{"compound": "tetragonal Sr2YRh4Sn3", "space_group": "#115", "method": "DFT-r2SCAN", "colour CIELAB (L*)": 76, "colour CIELAB (a*)": -2, "colour CIELAB (b*)": 1, "colour CIELAB (C*)": 3}
{"compound": "tetragonal ordered SrIr2Sn1.5Ge0.5", "space_group": "#115", "method": "DFT-r2SCAN", "colour CIELAB (L*)": 78, "colour CIELAB (a*)": 0.00, "colour CIELAB (b*)": 6, "colour CIELAB (C*)": 6}
{"compound": "cubic SrPd4Si12", "space_group": "#204", "method": "DFT-r2SCAN", "colour CIELAB (L*)": 79, "colour CIELAB (a*)": 0.00, "colour CIELAB (b*)": 1, "colour CIELAB (C*)": 1}
{"compound": "hexagonal Nb2CoNi3", "space_group": "#194", "method": "DFT-r2SCAN", "colour CIELAB (L*)": 84, "colour CIELAB (a*)": 1, "colour CIELAB (b*)": 4, "colour CIELAB (C*)": 4}
{"compound": "Ag6CuSe4", "space_group": "I-42m", "method": "DFT-r2SCAN", "colour CIELAB (L*)": 62, "colour CIELAB (a*)": -3, "colour CIELAB (b*)": 0.00, "colour CIELAB (C*)": 3}
{"compound": "tetragonal BaSrGa", "space_group": "#107", "method": "r2SCAN+rVV10", "colour CIELAB (L*)": 79, "colour CIELAB (a*)": -2, "colour CIELAB (b*)": 7, "colour CIELAB (C*)": 7}
{"compound": "orthorhombic Sr4Cu3Al", "space_group": "#25", "method": "DFT-r2SCAN", "colour CIELAB (L*)": 82, "colour CIELAB (a*)": -3, "colour CIELAB (b*)": 10, "colour CIELAB (C*)": 11}
{"compound": "orthorhombic Nb12RuIn3", "space_group": "#47", "method": "DFT-r2SCAN", "colour CIELAB (L*)": 83, "colour CIELAB (a*)": 1, "colour CIELAB (b*)": 3, "colour CIELAB (C*)": 4}
{"compound": "rhombohedral Mg3Pd3Al", "space_group": "#166", "method": "DFT-r2SCAN", "colour CIELAB (L*)": 89, "colour CIELAB (a*)": -3, "colour CIELAB (b*)": 26, "colour CIELAB (C*)": 26}
{"compound": "monoclinic ordered Zr0.5Ti2.5N2", "space_group": "#12", "method": "DFT-r2SCAN", "colour CIELAB (L*)": 78, "colour CIELAB (a*)": 1, "colour CIELAB (b*)": 3, "colour CIELAB (C*)": 3}
{"compound": "rhombohedral Zr2VMo3", "space_group": "#166", "method": "DFT-r2SCAN", "colour CIELAB (L*)": 84, "colour CIELAB (a*)": -1, "colour CIELAB (b*)": 3, "colour CIELAB (C*)": 3}
{"compound": "tetragonal SrPd4SnAs2", "space_group": "#123", "method": "DFT-r2SCAN", "colour CIELAB (L*)": 77, "colour CIELAB (a*)": 5, "colour CIELAB (b*)": 12, "colour CIELAB (C*)": 14}